Bi$_{3}$Sb$_{2}$Se$_{2}$ (C2/m), using the Bi$_{3}$Sb$_{2}$Te$_{2}$ cell parameters by BEEF-vdW → density of states within about 0.2 eV of the Fermi energy 0.418 states/eV per atom
V5CuFe4 (P4/mmm) by vdW-DF → density of states within about 0.2 eV of the Fermi energy 1.088 states/eV per atom, DOS spin polarization near E$_{F}$ 5.77 %, maximum site-projected spin moment 0.612 μ_B
Co$_{3}$Al$_{2}$ (P4/mmm), (001) biaxial strain, ε$_{∥}$ = +1.5%, ε$_{⊥}$ = 0 by rSCAN → density of states within about 0.2 eV of the Fermi energy 0.550 states/eV per atom, DOS spin polarization near E$_{F}$ -30.20 %, maximum site-projected spin moment 2.089 μ_B
Hf$_{2}$PtSi$_{2}$ (C2/m), using the Hf$_{2}$NiSi$_{2}$ cell parameters by SOGGA11 → density of states within about 0.2 eV of the Fermi energy 0.446 states/eV per atom
VWSi$_{2}$C$_{4}$ (P3m1) by r2SCAN-L → density of states within about 0.2 eV of the Fermi energy 0.321 states/eV per atom
Os$_{4}$Al (I4/m) by DFT (r2SCAN) → density of states within about 0.2 eV of the Fermi energy 0.875 states/eV per atom
ordered In$_2$S$_{0.5}$Se$_{0.5}$Te$_2$ (Cm, No. 8) by r2SCAN+D3(BJ) → density of states within about 0.2 eV of the Fermi energy 0.134 states/eV per atom
Y$_{3}$Sc$_{3}$RhPbSi (P$\bar{6}$), -1.2% equibiaxial strain in (0001) by MS2 (remark: doubtful: the average over energy may be far from the value at the Fermi level itself, and can even change the other way) → density of states within about 0.2 eV of the Fermi energy 1.014 states/eV per atom
Sc$_{2}$TaFe$_{2}$ (Cmmm) by DFT (PBEsol) → density of states within about 0.2 eV of the Fermi energy 0.635 states/eV per atom
CoNiCu$_{3}$Al$_{5}$ (Cm) by DFT (PBEsol) → density of states within about 0.2 eV of the Fermi energy 0.359 states/eV per atom
InBPSb (Pmmm) by mBEEF → density of states within about 0.2 eV of the Fermi energy 0.427 states/eV per atom
Ti$_{3}$Fe$_{4}$Ga (P4/mmm) by mBEEF → density of states within about 0.2 eV of the Fermi energy 0.362 states/eV per atom
Nb$_{2}$AlN (P6$_{3}$/mmc) by HSEsol → density of states within about 0.2 eV of the Fermi energy 0.197 states/eV per atom
ScTa$_{6}$Nb$_{2}$ (P$\bar{3}$m1) by DFT (PBEsol) (remark: doubtful) → density of states within about 0.2 eV of the Fermi energy 1.249 states/eV per atom
CsNaMgPb (Ama2), uniaxially strained by +1.5% along [001] by r2SCAN+rVV10 (remark: doubtful: the average over energy may be far from the value at the Fermi level itself, and can even change the other way) → density of states within about 0.2 eV of the Fermi energy 0.328 states/eV per atom
AgTmS$_{2}$ (R$\bar{3}$m), using the KTmS$_{2}$ cell parameters by DFT (r2SCAN) → density of states within about 0.2 eV of the Fermi energy 0.637 states/eV per atom, average Fermi velocity 0.711 10⁵ m/s, DOS spin polarization near E$_{F}$ -92.45 %, maximum site-projected spin moment 1.798 μ_B
CaBe2Ge2-type UCo$_{2}$P$_{2}$ by DFT-LDA → density of states within about 0.2 eV of the Fermi energy 1.586 states/eV per atom, DOS spin polarization near E$_{F}$ 69.19 %, maximum site-projected spin moment 1.240 μ_B
TaTiAlMo$_{5}$ (I4mm) by DFT-LDA → density of states within about 0.2 eV of the Fermi energy 0.894 states/eV per atom
Mn6FeInO2 (Fm-3m), -1.2% biaxial strain in the (001) plane by DFT (r2SCAN) → density of states within about 0.2 eV of the Fermi energy 0.508 states/eV per atom, DOS spin polarization near E$_{F}$ -39.76 %, maximum site-projected spin moment 3.725 μ_B, E$_{strain}$ 1.664 meV atom⁻¹, average in-plane normal stress (+ tensile, − compressive) -1.380 GPa
ZrGe (P6$_{3}$/mmc) by TPSS → density of states within about 0.2 eV of the Fermi energy 0.404 states/eV per atom, average Fermi velocity 4.354 10⁵ m/s
HfTi$_{2}$Te$_{6}$ (P$\bar{3}$1m) by r2SCAN+D3(BJ) (remark: doubtful: the average over energy may be far from the value at the Fermi level itself, and can even change the other way) → density of states within about 0.2 eV of the Fermi energy 0.394 states/eV per atom
rock-salt YP (Fm$\bar{3}$m) by MS2 → density of states within about 0.2 eV of the Fermi energy 0.078 states/eV per atom
ordered Sn$_{0.4}$Si$_{0.2}$Ge$_{0.4}$ (R3m), -2.4% equibiaxial strain in (0001) by DFT (PBEsol) → density of states within about 0.2 eV of the Fermi energy 0.149 states/eV per atom, E$_{strain}$ 11.80 meV atom⁻¹, average in-plane normal stress (+ tensile, − compressive) -3.014 GPa
Cu3SbSe4 (I-42m), -0.75% biaxial strain in the (110) plane by DFT-LDA → density of states within about 0.2 eV of the Fermi energy 0.304 states/eV per atom